Calculated properties

Formula & Space group & Case & Functional & Remark & Result \\
\hline
neutral Mg atom interacting with a neutral K atom in vacuum & - & lowest electronic state found, the interaction energy over the bare nuclei's repulsion & scalar-relativistic r2SCAN & not checked against measurements & screening function (1.5 Å apart) 0.00593; screening function (1.6 Å apart) 0.00469; screening function (1.8 Å apart) 0.00312; screening function (2 Å apart) 0.00221; screening function (2.2 Å apart) 0.00160; screening function (2.4 Å apart) 0.00116 \\
underdense amorphous InGaZnO4 of density 4.75 g/cm³ & - & O atom (neighbours Ga at 1.82 Å (which has 4 O), In at 2.10 Å (4 O), In at 2.23 Å (5 O); 3.16 Å from the defect) at an O vacancy (charge +2; the missing O was bonded to 1 In and 2 Zn; nearest metals In at 2.3 Å, Zn at 2.5 Å, Zn at 2.8 Å, Ga at 3.2 Å and Ga at 3.4 Å), 1 eV broadening, energy scale calibrated to ZnO's measured peak & r2SCAN with a full core hole & such values missed their lab check; a learned potential made the glass & onset of the O K-edge absorption (where the cross-section reaches 0.25 Mb) 530.52 eV; centroid of the O K-edge absorption (over 528 to 548 eV) 538.19 eV; peak energy of the O K-edge absorption (1st of 4 peaks) 532.6 eV; peak energy of the O K-edge absorption (2nd of 4 peaks) 538.4 eV; peak energy of the O K-edge absorption (3rd of 4 peaks) 541.1 eV; peak energy of the O K-edge absorption (4th of 4 peaks) 544.3 eV \\
diamond-cubic germanium & Fd-3m, no. 227 & C at a substitutional site (C_Ge), neutral, 1e20 defects/cm³ & PBEsol (partly with r2SCAN force constants) + T-matrix and Boltzmann transport & the same calculation in r2SCAN missed its lab check; the host's gap nearly or wholly closes in this functional; sensitive to a small gap between the defect's levels & reduction of the lattice thermal conductivity at 300 K 19 %; added thermal resistivity at 300 K 4.8 m K/kW \\
the reaction Ti(N(CH3)2)2* → Ti(CH3NCH2)(N(CH3)2)* + H* on N/Ti-terminated TiN(100) & - & - & harmonic transition-state theory on r2SCAN+rVV10//rev-vdW-DF2 & the same calculation in rev-vdW-DF2 missed its lab check on barriers; the barrier may be too low, as DFT didn't follow the whole path & log10 of the forward rate constant in s⁻¹ (200 °C) 9.2; log10 of the forward rate constant in s⁻¹ (300 °C) 9.8; log10 of the forward rate constant in s⁻¹ (400 °C) 10.2; log10 of the backward rate constant in s⁻¹ (300 °C, per site at unit coverages) 12.6 \\
amorphous MoO3 with an OH density of 4.1 nm⁻², as a model of native Mo oxide & - & reaction O-H* + Ru(tmm)(CO)3 → O-Ru(CO)3(tmm·H)* (Ru(tmm)(CO)3 = tricarbonyl(trimethylenemethane)ruthenium) at a full inhibitor layer of acetic acid (bound by AcOH + OH* → C2H3O2* + H2O; 4.1 per nm²), less one molecule per cell,, 1.46 nm² cell & HSE06-D3(BJ)//r2SCAN+rVV10 & not checked against measurements; a structure isn't fully relaxed; from a constrained structure, not a true saddle; one patch of a glass that a learned potential made; the reference layer relaxed to a lower form & transition-state energy (relative to the separated reactants) 0.54 eV; activation barrier (from the adsorbed state) 1.12 eV; shift of the transition-state energy by the inhibitor (inhibited less uninhibited surface, each at its best site) 0.55 eV \\
CCCCC(a) → CCCC(a) + C(a) on the ruthenium (10-15) surface & - & - & rev-vdW-DF2 & not checked against measurements & reaction energy (each species adsorbed separately) -0.62 eV \\
initially bare GaN(10-10), after adsorbing 9.1 HF per nm² & - & 0.99 nm² cell & rev-vdW-DF2//r2SCAN+rVV10 & a rebuilt layer, which a real surface needn't reach & shift of the vacuum level from the unmodified surface (against the potential deep in the slab) 0.31 eV \\
monoclinic HfO2 & P21/c & interstitial Ta, net spin 1 μB at charge +2 and 0 μB at charge +1 & r2SCAN & - & mass-weighted displacement ΔQ between the charge states (+2/+1) 2.48 amu^½ Å; largest displacement of an atom between the charge states (+2/+1) 0.13 Å \\
Mo/H/Si(100)-(2×1) (single Mo adatom, one H per dimer atom) & - & - & r2SCAN+rVV10 & this method missed its lab check on barriers; the search for paths was incomplete; the adatom is metastable, as it's lower once it enters or rearranges the surface; it may sink or react before it hops; a saddle lies slightly off the traced path; it lies within the top layers, so is no ordinary adatom; assumes that the spin changes freely along the path & hopping diffusion barrier in the easiest direction 1.106 eV \\
aqueous cleavage of the Si-N bond of Si(OPO(OH)2)(OH)2-NHSiH3 (a cluster model of nitride in phosphoric acid) by F⁻ & - & 3 further explicit waters, etchant at 1 mol/L, associative path & ωB97M-V/SMD//B3LYP-D4 & this method missed its lab check; ωB97M-V's Si-N barriers are far below those from measured etch rates & gas-phase electronic part of the Gibbs energy barrier at 25 °C 128.1 kJ/mol; continuum solvation part of the Gibbs energy barrier at 25 °C -88.4 kJ/mol; zero-point part of the Gibbs energy barrier at 25 °C -6.1 kJ/mol; thermal enthalpy part of the Gibbs energy barrier at 25 °C -2.7 kJ/mol; entropic (-TΔS) part of the Gibbs energy barrier at 25 °C 6.9 kJ/mol \\
alpha-quartz SiO2 & P3221 & N on O's site next to P on Si's site, charge +1, spin 1/2, about C1 symmetry, nucleus: N with 1 P at 1.62 Å and 1 Si at 1.75 Å, part of the defect and with the most spin & PBEsol on HSE06 geometries & the sign means little, as η is near 1 & quadrupole coupling eQVzz/h of ¹⁴N 4.40 MHz \\
an interstitial O2 molecule in amorphous In-Ga-Zn oxide (In:Ga:Zn = 5:1:6) & - & at a site beside a void where it rests at charge 0 as a triplet O2 molecule, with O bonded to no metal, and O bonded to no metal, Fermi level at the conduction band minimum, against O2 gas & HSE06 (relaxed in HSE06) & a learned potential made the glass; not checked against measurements, and a related check on crystals missed; without dispersion; one site in one model & formation energy (charge 0) 1.33 eV; formation energy (charge -1) 0.53 eV \\
reactant complex of the gas-phase oxidative addition Ir(acac)(CO) + N2H4 → Ir(acac)(NH2)2(CO) & - & singlet; acac: acetylacetonate & r2SCAN-D4//ωB97X-D3(BJ) & not checked against measurements & enthalpy at 298 K relative to the separated reactants -215.2 kJ/mol \\
cyclic surface species [C(CH2CH3)CH2CH2CH2CH] on the Si termination of NiSi2(111) & - & - & detailed balance with unit sticking on rev-vdW-DF2 & this method missed its lab check on binding energies & log10 of the desorption rate constant in s⁻¹ (200 °C) 7.5; log10 of the desorption rate constant in s⁻¹ (300 °C) 9.5; log10 of the desorption rate constant in s⁻¹ (400 °C) 10.8 \\
3-layer stack of WSi2N4 in AbBcBbA CaAbAaC AbBcBbA stacking & - & sites lettered from the bottom, anions in capitals & r2SCAN+rVV10 & not checked against measurements & interlayer binding energy (per interface) 27.52 meV/Å²; electrostatic potential step (vacuum above minus below) 0.0 mV; out-of-plane 2D polarization (positive upward) 0.000 pC/m \\
second activated complex formed when an aqueous HF2⁻ ion cleaves the silicon–nitrogen bond of the SiCN model compound Si(CH2SiH3)(OH)2-NHSiH3 & - & 3 further explicit waters, etchant at 1 mol/L, associative path; at this point: Si-N breaks & B3LYP-D4/C-PCM & - & Si-N distance (bond to the leaving group) 2.434 Å; magnitude of the imaginary frequency 136 cm-1 \\